First-principles data

At the ωB97M-V/SMD//B3LYP-D4 level, the second transition state in the aqueous cleavage of the Si-H bond of Si-H on the dimer of a nine-atom cage cut from Si(100) and capped with H (a cluster model of silicon) by HF2⁻ with NH4⁺ (3 further explicit waters, etchant at 1 mol/L, its parts already together, associative path; at this point: Si-H breaks and H transfer) shows a bond order (Wiberg) of the Si–H linkage to the departing fragment of 0.35, a net atomic charge of the silicon centre from intrinsic atomic orbitals of 0.55 e and an IAO partial charge of the leaving hydrogen atom of -0.29 e. At the ωB97M-V/SMD//B3LYP-D4 level, the second transition state in the aqueous cleavage of the Si-H bond of SiH2(NH2)-H (a cluster model of hydrogen-rich nitride or polysilazane) by F⁻ (3 further explicit waters, etchant at 1 mol/L, associative path; at this point: H transfer) shows a bond order (Wiberg) of the Si–H linkage to the departing fragment of 0.89, a net atomic charge of the silicon centre from intrinsic atomic orbitals of 1.00 e and an IAO partial charge of the leaving hydrogen atom of -0.22 e. At the ωB97M-V/SMD//B3LYP-D4 level, the first transition state in the aqueous oxidation of the Si-H bond of Si(OSiH3)2(SiH3)-H (a cluster model of silicon's native oxide) by peracetic acid with HF (3 further explicit waters, etchant at 1 mol/L, its parts already together, multistep oxidation; at this point: Si-O forms and H transfer) shows a bond order (Wiberg) of the Si–H linkage to the departing fragment of 0.85, a net atomic charge of the silicon centre from intrinsic atomic orbitals of 1.19 e, an IAO partial charge of the leaving hydrogen atom of -0.19 e and a Wiberg bond index (WBI) for the incipient Si–O bond of 0.27. At the ωB97M-V/SMD//B3LYP-D4 level, the intermediate in the aqueous oxidation of the Si-H bond of Si(OSiH3)2(SiH3)-H (a cluster model of silicon's native oxide) by ClO⁻ (3 further explicit waters, etchant at 1 mol/L, multistep oxidation; at this point: adduct) shows a bond order (Wiberg) of the Si–H linkage to the departing fragment of 0.85, a net atomic charge of the silicon centre from intrinsic atomic orbitals of 1.23 e and an IAO partial charge of the leaving hydrogen atom of -0.21 e. According to ωB97M-V/SMD//B3LYP-D4, the first transition state in the aqueous cleavage of the Si-H bond of Si(OH)-H on an edge of a ten-atom cage cut from silicon and capped with H, as on a (100) face (a cluster model of silicon) by OH⁻ with N(CH3)4⁺ (3 further explicit waters, etchant at 1 mol/L, its parts already together, associative path; at this point: Si-O forms) has a bond order (Wiberg) of the Si–H linkage to the departing fragment of 0.85, a net atomic charge of the silicon centre from intrinsic atomic orbitals of 0.76 e, an IAO partial charge of the leaving hydrogen atom of -0.20 e and a Wiberg bond index (WBI) for the incipient Si–O bond of 0.13.